Calculated properties

With r2SCAN+rVV10 shifted to the HSE06 gap, we obtain for KErIn$_2$I$_6$ in No. 146 (remark: 4f levels left out) a threshold energy for direct absorption of 1 per micrometer of 3.49 eV, a calculated onset–gap separation (E$_{onset}$ − E$_{gap}$) of 0.11 eV, a threshold energy for direct absorption of 10 per micrometer of 3.62 eV, a linear absorption coefficient (direct transitions, 589 nm) of 0.00 per μm and a photovoltaic efficiency limit of a 0.5 μm film from direct optical transitions of 1.2 %.
With DFT (r2SCAN), we obtain for Fr$_3$PdF$_5$ in No. 127 a per-atom electron population of the occupied Pd(4d) states of 8.4, a mean energy of the filled palladium 4d states measured from the valence band edge of -1.07 eV, a per-atom electron population of the occupied F(2p) states of 5.7 and a mean energy of the filled fluorine 2p states measured from the valence band edge of -2.79 eV.
Calculations on TiNb5C6 in C2/m with DFT (r2SCAN) yield a mean atoms-in-molecules (AIM) charge on Ti of 1.77 e, a mean atoms-in-molecules (AIM) charge on Nb of 1.86 e and a mean atoms-in-molecules (AIM) charge on C of -1.84 e.
Calculations on C$_9$H$_{10}$CeNO$_{12}$ in No. 2 with r2SCAN+rVV10 yield a NN H–O separation of 0.97 Å, a NN H–C separation of 1.08 Å, a NN C–O separation of 1.23 Å, a NN N–C separation of 1.33 Å, a distance between nearest carbon atoms of 1.39 Å and a NN Ce–O separation of 2.45 Å.